According to r²SCAN, Sr2CoH6 (Fm-3m, No. 225) has a net magnetic moment of 0.00 μB/atom.